Calculated properties

1. ferroelectric LiTaO₃, substitutional N impurity at the O site (N_O), dopant: N, 4.17%: GGA-PBE computed widest DOS gap near the Fermi level EF 2.087 eV, computed electronic gap between occupied and empty levels 0.467 eV [experimental value: undoped LiTaO3 (R3c): band gap 4.7 eV]
2. TiNbSi₄ (F222), (110) face, 6.3 Å thick: rev-vdW-DF2 DOS within ~0.2 eV of EF 0.607 states/eV per atom
3. PbMgSeTe (R3m), neutral Te-on-Pb antisite (Te_Pb), cell size N_atoms = 28: r²SCAN+rVV10 computed widest DOS gap near the Fermi level EF 0.628 eV, computed electronic gap between occupied and empty levels 0.628 eV
4. TiSnSe₄O₁₂ (P1̄): GGA-PBE (remark: doubtful: it includes the strain energy of another functional's geometry) formation enthalpy -1.25 eV/atom
5. SnO (Pmn21), sheet, 1 layer: DFT-LDA (remark: doubtful: it relaxed to a cell whose proportions differ from the given one's by over 8%) conduction-band effective mass 0.39 m₀
6. TaW (Cmmm), (100) face, 9.7 Å thick: PW91 work function Φ 4.04 eV
7. ZrTa₂C₃ (Pmmm), neutral C vacancy defect (Vac_C) (site 4 of 4), cell size N_atoms = 24: GGA-PBE average displacement of first-nearest-neighbor atoms away from the defect site 0.105 Å, maximum atomic displacement in the host lattice 0.157 Å
8. LiMgAs (P4/nmm), (100) face, 7.9 Å thick: PBE+D3(BJ) ionisation energy 3.42 eV
9. TiW (P2₁/m): r²SCAN DOS within ~0.4 eV of EF 1.128 states/eV per atom
10. SnGeTeSe (Cm): B3LYP computed band gap 1.08 eV
11. ScIn2Al3N6 (P31m), (10-10) surface, 9.8 Å film: GGA-PBEsol ionisation energy 5.48 eV
12. Cs₂O (R3̄m), (112̄0) face, 10.7 Å thick: GGA-PBE ionisation energy 2.11 eV
13. Ti₃CN₂ (Cmmm), (010) face, 6.4 Å thick: GGA-PBEsol DOS within ~0.2 eV of EF 0.268 states/eV per atom
14. InGa2Al2As5 (R3m): GGA-PBE (remark: doubtful: it includes the strain energy of another functional's geometry) formation enthalpy -0.35 eV/atom
15. aurostibite (AuSb₂), substitutional Ag impurity at the Au site (Ag_Au), 1 of 8 replaced: r²SCAN substitution energy 0.58 eV
16. Ti₃Nb₂N₅ (Immm), (001) face, 7.6 Å thick: r²SCAN+rVV10 DOS within ~0.2 eV of EF 0.471 states/eV per atom